Computed values

formula & space group & observed & functional & result \\
\hline
rhombohedral CrO$_3$ & R3m & CrO3 (Ama2): formation enthalpy -589.5 kJ/mol (298.15 K) & PBE & formation energy from the elements -1.1 eV/atom \\
rhombohedral AlIr$_3$Ta$_2$Li$_2$ & R3m & - & PBE & theoretical bandgap 0.5 eV \\